Simulation summary

Task: estimate the DFT-PBEsol result for face-centered cubic Zr(110) surface (d_slab = 4.7 Å).
Answer: work function 3.35 eV
When Zr (P63/mmc) is measured, the work function is 4.21 eV (polycrystal, thermionic).

Task: estimate the hybrid DFT (HSE06) result for AuIrBa2Ge(110) surface [No. 129] (d_slab = 6.5 Å).
Answer: work function 2.45 eV

Task: estimate the MS1 result for the (100) surface of ZrNiSi [Imm2] (5.9 Å film).
Answer: work function 4.08 eV

Q: What does hybrid DFT (HSE06) give for Rh2Ti2La(100) surface [No. 139] (d_slab = 6.4 Å)?
A: The work function is 3.58 eV.

Task: estimate the rMS-RPBEl result for the (111) surface of Ir6Al2B [Fm-3m] (13.6 Å film).
Answer: work function 5.31 eV

Task: estimate the DFT (r2SCAN) result for Ir2CaSiGe(100) surface [No. 107] (d_slab = 8.2 Å).
Answer: work function 4.28 eV

Task: estimate the hybrid DFT (HSE06) result for the (010) surface of LaAs2 [P21/c] (10.2 Å film) (remark: doubtful).
Answer: work function 3.25 eV

Task: estimate the hybrid DFT (HSE06) result for AlPtCa(100) surface [No. 62] (d_slab = 7.1 Å).
Answer: work function 4.19 eV

Task: estimate the rev-vdW-DF2 result for the (100) surface of Ir3CuZn4 [I4/mmm] (10.5 Å film).
Answer: work function 5.26 eV

Q: What does DFT-PBEsol give for the (110) surface of SrY3In2 [Pmc21] (14.0 Å film)?
A: The work function is 3.41 eV.

Q: What does PBEsol+U give for a (101) surface slab of Ru2EuAs2 (approximately 8 Å thick)?
A: The work function is 4.60 eV.

Q: What does DFT-PBEsol give for the (101) surface of Ta2W3 [P4/mmm] (12.5 Å film)?
A: The work function is 3.90 eV.

Q: What does hybrid DFT (HSE06) give for perovskite NbCaO3(001) surface (d_slab = 10.9 Å)?
A: The work function is 2.81 eV.

Q: What does DFT (r2SCAN) give for Cu3ScY2(110) surface [No. 123] (d_slab = 9.5 Å)?
A: The work function is 3.30 eV.

Task: estimate the DFT (LDA) result for the (110) surface of Mg2ScZn [P4mm] (4.4 Å film).
Answer: work function 3.60 eV

Q: What does HSE03 give for In4CuAg2(001) surface [No. 12] (d_slab = 10.5 Å)?
A: The work function is 3.96 eV.

Task: estimate the r2SCAN+SOC result for ordered Ta0.5Nb0.5W(110) surface [No. 123] (d_slab = 4.5 Å).
Answer: work function 4.63 eV

Q: What does DFT (LDA) give for the (110) surface of Rb2IrO2F4 [C2/m] (5.2 Å film)?
A: The work function is 3.89 eV.

Task: estimate the DFT (r2SCAN) result for InPt2La2(100) surface [No. 127] (d_slab = 11.8 Å).
Answer: work function 2.64 eV

Q: What does DFT (LDA) give for Sc3SiSe2(100) surface [No. 71] (d_slab = 7.6 Å)?
A: The work function is 3.92 eV.

Task: estimate the DFT (r2SCAN) result for Ga5Co4Rh(110) surface [No. 123] (d_slab = 4.1 Å) (remark: doubtful).
Answer: work function 4.65 eV

Task: estimate the r2SCAN+SOC result for the (110) surface of AuSnBi [F-43m] (4.8 Å film).
Answer: work function 4.22 eV

Q: What does DFT-PBEsol give for Sn on the Sb site (SnSb) (site 1 of 4) in a sheet of ordered Sb2Se1.5Te1.5 (12.5% Sn-doped) (remark: doubtful)?
A: The work function is 5.04 eV.

Task: estimate the DFT (r2SCAN) result for the (001) surface of rock-salt YS [Fm-3m] (10.9 Å film).
Answer: work function 2.33 eV

Task: estimate the r2SCAN+rVV10 result for a neutral I monovacancy (VI) in a sheet of CoTeI (supercell of 36 atoms).
Answer: work function 5.18 eV

Task: estimate the HLE16 result for the (110) surface of Cs2Pt2NiSe4 [Fmmm] (11.3 Å film).
Answer: work function 4.69 eV

Task: estimate the DFT-PBEsol result for NiPd4Mg5(101) surface [No. 123] (d_slab = 11.8 Å) (remark: doubtful).
Answer: work function 3.82 eV

Q: What does DFT (r2SCAN) give for ordered Mg0.5Zn0.5Sc(110) surface [No. 99] (d_slab = 11.1 Å)?
A: The work function is 3.36 eV.

Q: What does DFT-PBEsol give for Sn2ZnNiPt2La3(010) surface [No. 38] (d_slab = 6.5 Å)?
A: The work function is 2.56 eV.

Task: estimate the N12 result for In2Ni6N(111) surface [No. 225] (d_slab = 13.0 Å).
Answer: work function 4.47 eV

Q: What does PBEsol+D3(BJ) give for WU2(100) surface [No. 139] (d_slab = 5.1 Å)?
A: The work function is 3.31 eV.

Task: estimate the DFT (r2SCAN) result for the (110) surface of VMo [Fd-3m] (8.6 Å film).
Answer: work function 4.65 eV